Computed values

formula & space group & case & method & remark & result \\
\hline
α-cristobalite SiO2(101) at a surface fluorine density of 4.9 nm⁻² & - & ligand transfer F* + SiCl2(CH3)2 → Cl* + SiFCl(CH3)2, which hands Cl to a top Si atom (originally bonded to 3 O and 1 F), surface unit cell of 1.63 nm² & HSE06-D3(BJ)//r2SCAN+rVV10 & r2SCAN+rVV10 missed its lab check on barriers & activation barrier relative to the adsorbed state 1.94 eV; transition-state energy vs. reactants at infinite separation 1.49 eV; energy barrier of the back reaction from the adsorbed products 1.79 eV; largest cumulative energy rise from any state to a later one on the reaction and desorption pathway 1.94 eV \\
hafnon (HfSiO4) & - & H in an interstitial position (H_i), charge 0, spin 1/2, about C2 symmetry, nucleus: Hf with 8 O at 2.11 to 2.26 Å, 4.14 Å from the atom with the most spin, mean of 2 alike & r2SCAN on HSE06 geometries & this charge is never the stable one; the isotropic part lacks core polarization & ¹⁷⁷Hf isotropic hyperfine parameter a_iso 13.0 MHz; ¹⁷⁷Hf anisotropic hyperfine parameter b (A∥ = a + 2b) 1.00 MHz \\
hydroxylated monoclinic HfO2(-111), with 2.3 terminal OH and 2.3 bridging OH per nm² & - & reaction O-H* + O-HfBr3* → (O)2HfBr2* + HBr (later ligand exchange; following O-H* + HfBr4 → O-HfBr3* + HBr; the grafted Hf is bonded to two O and one OH of the surface), 1.31 nm² cell & RPBE//r2SCAN+rVV10 & not checked against measurements & reaction energy to separated products at the most favorable site found 0.94 eV \\
pristine tungsten (110) substrate & - & surface W atom (bonded to 10 W, and to O and Ru of the adsorbate; 0.1 Å above the adsorbate-free surface's top heavy atom; one of 2 alike) beside reacted RuO4 (split into Ru (on W) and 4 × O (on W)), at a coverage of 0.88/nm² & PBEsol ΔSCF on r2SCAN+rVV10 geometries & its lab check passed, but had no case like this; other products may be lower & binding energy of the W 4f7/2 photoemission line (zero at the Fermi level, calibrated using one measured line) 31.46 eV; W 4f7/2 BE shift from the substrate signal 0.07 eV \\
Hg2AsF6 & C2/m & r2SCAN-relaxed structure, a < c < b & LAK + Boltzmann transport with a constant mean free path & not checked against measurements; without dispersion, so weakly bound layers or chains may lie too far apart & transverse orbital magnetoresistance Δρ/ρ at Bλ = 100 T nm (averaged over three axes) 0.22 %; transverse orbital magnetoresistance Δρ/ρ at Bλ = 1000 T nm (averaged over three axes) 22 %; longitudinal orbital MR ratio [ρ(B) − ρ(0)]/ρ(0) at Bℓ = 100 T nm, three-axis mean 0.008 %; longitudinal orbital MR ratio [ρ(B) − ρ(0)]/ρ(0) at Bℓ = 1000 T nm, three-axis mean 0.50 % \\
mono-H-terminated Si(111), one H per top-layer Si & - & etch step (*Si)GeH3 + HCl(g) → *SiH + GeH3Cl(g) (HCl breaking the last Ge-Si back bond), surface unit cell of 1.15 nm² & RPBE//r2SCAN+rVV10 & not checked against measurements & E_ads of the reactant prior to reaction (more negative = stronger binding) 0.06 eV; energy of the separated products relative to the separated reactants -0.40 eV; E(adsorbed products) − E(separated reactants) -0.35 eV; desorption energy of the product molecule -0.05 eV \\
Mo & - & W–vacancy pair moving on the Mo sublattice, path: the lowest for long-range travel & PBEsol & a rival form or path lies close; this method missed its lab check & volume of migration, defined as +∂Em/∂p -0.1 Å³; strain derivative of the migration barrier for biaxial strain in the (110) plane (tensile positive), minimum over orientations -41 meV/%; strain derivative of the migration barrier for biaxial strain in the (110) plane (tensile positive), maximum over orientations 46 meV/%; strain derivative of the migration barrier for uniaxial stress along [100] (tensile strain positive) 1 meV/% \\
normal Si-Si linkage near the interface of Si-lattice-matched strained Si0.75Ge0.25(001) with SiO2 & - & 1.6 Å into the Si0.75Ge0.25 from interface 1, total charge 0, reaction: Si-Si + HF → Si-F + H-Si & RPBE & one path at one site in one model; the products have a lower arrangement; not checked against measurements & reverse barrier 1.35 eV; ΔE = E_final − E_initial 0.58 eV \\
amorphous InGaZnO_x (In/Ga/Zn molar ratio 1/1/2) & - & O atom (bonded to 1 In, 2 Ga and 1 Zn; 3.56 Å from the defect) at interstitial H (charge +1; as a hydroxyl; nearest metals Ga at 2.4 Å, Zn at 2.5 Å, Ga at 3.2 Å, In at 3.3 Å and In at 3.6 Å) & r2SCAN & not checked against measurements; a learned potential made the glass; without the cell's charged background, about 0.2 eV higher per unit of positive charge; with the core hole its sign may differ & initial-state contribution to the O 1s binding energy shift from the average over O atoms in the defect-free film 0.83 eV; initial-state O 1s core-level binding energy shift relative to the same atom in the defect-free structure 0.04 eV \\
Ga in place of Al at the 180° domain wall on (10-10) in wurtzite AlN & - & the zigzag inversion boundary IDB*, charge 0, one defect per 93 Å² of wall & r2SCAN on r2SCAN+rVV10 geometries & not checked against measurements & defect–wall interaction energy, with attraction counted as positive 0.001 eV; absolute value of the defect energy difference between the two domains 0.000 eV \\
the aqueous cleavage of the Si-O bond of Si(CH3)2-O in the ring Si(CH3)2O(SiH2O)2 (a cluster model of a low-k organosilicate) by HF & - & 3 further explicit waters, etchant at 1 mol/L, associative path & LC-ωPBE-D3(BJ)/SMD//B3LYP-D4 & this method missed its lab check; the change with temperature is unreliable & log10 k (Eyring, per bond, k in s⁻¹, 80 °C, 1 M etchant) -2.3 \\
formation of RhH2(NH2)(CO)3 from RhH(CO)3 and NH3 by gas-phase oxidative addition & - & - & transition-state theory with Eckart tunneling on CCSD(T)//ωB97X-D3(BJ) & the same calculation in ωB97M-V missed its lab check on rates; may be far slower at low pressure; its basis overbinds saddles with such heavy atoms, so the barrier is probably too low & log₁₀ of the rate coefficient in cm³ molecule⁻¹ s⁻¹ at 100 °C in the high-pressure limit -33.1; log₁₀ of the rate coefficient in cm³ molecule⁻¹ s⁻¹ at 200 °C in the high-pressure limit -28.9; log₁₀ of the rate coefficient in cm³ molecule⁻¹ s⁻¹ at 300 °C in the high-pressure limit -26.1; log₁₀ of the rate coefficient in cm³ molecule⁻¹ s⁻¹ at 400 °C in the high-pressure limit -24.1 \\